First-principles data

| Crystal | Space group | Theory | Remark | ΔEf [eV per atom] |
|---|---|---|---|---|
| NbW₂Si₆ | No. 69 | rMS-RPBEl | doubtful: it includes the strain energy of another functional's geometry | -0.37 |
| Ba₄N₂HBr | No. 166 | r²SCAN | - | -1.08 |
| AlTi₂Si | No. 123 | MS2 | doubtful: it includes the strain energy of another functional's geometry | -0.47 |
| GaAu₃La₂ | No. 25 | GGA-PBEsol | - | -0.81 |
| Co₆Ru₂FeLa₃ | No. 12 | SevenNet-0 (machine-learned potential) | - | -0.08 |
| AuNb₂C | No. 194 | r²SCAN | - | -0.50 |
| CaSF | No. 12 | GGA-PBEsol | doubtful: it relaxed to a cell whose proportions differ from the given one's by over 8% | -2.67 |
| InNi₃Al₂ | No. 166 | LDA | - | -0.15 |
| CuRh₂Hf | No. 123 | GGA-PBEsol | - | -0.65 |
| BaRhPO6 | P312 | LDA | doubtful | -2.05 |
| Sr₃PbS₄ | No. 123 | LDA | - | -1.91 |
| Li₆SbO₅I | No. 216 | RPA@r2SCAN | - | -1.90 |